DFT results

ordered Na0.5Li0.5BaP (space group #189)
functional: r2SCAN
remark: doubtful: it includes the strain energy of another functional's geometry
energy of formation: -1.00 eV per atom

NaPO3 (space group #160)
functional: PBE+D2
remark: doubtful: it includes the strain energy of another functional's geometry
energy of formation: -1.98 eV per atom
measured: NaPO3 (phase not stated): formation enthalpy -288.6 kcal/mol, or -2.503 eV/atom (298 K)

ScBN2 (space group #156)
functional: PBEsol
energy of formation: -0.82 eV per atom

CuPdCs2F6 (space group #225)
functional: PET-MAD-S 1.6 (machine-learned potential)
energy of formation: -2.18 eV per atom